First-principles data

With optB88-vdW//rev-vdW-DF2, we obtain for the reaction Rh(C2H4)2(acac)* → Rh(CH3C(O)CHC(CH2)O)(C2H4)2* + H* on Rh(111) precovered with 10.2 H per nm² (1.57 nm² cell, acac: acetylacetonate) (remark: the same calculation in rev-vdW-DF2 missed its lab check on clean surfaces' barriers) an activation energy from the adsorbed reactant of 0.61 eV and a coverage-induced shift of the transition-state energy from its clean-surface value, both relative to the gas phase of 0.38 eV.
Calculations on BH$_3$(a) → BH$_2$(a) + H(a) on the Mo(321) surface with a preadsorbed fluorine density of 10.8 atoms/nm² (surface cell area 1.11 nm²) with r2SCAN+rVV10//rev-vdW-DF2 (remark: the same calculation in rev-vdW-DF2 missed its lab check on clean surfaces' barriers; the layer rearranges into a higher form than its reference, and a lower one may exist) yield an activation energy from the adsorbed reactant of 0.14 eV.